Task: estimate the HSE06 result for a neutral Se vacancy in YScSe2 [P-3m1] (36-atom cell).
Answer: average DOS within approximately ±0.4 eV of the Fermi level 0.489 states/eV per atom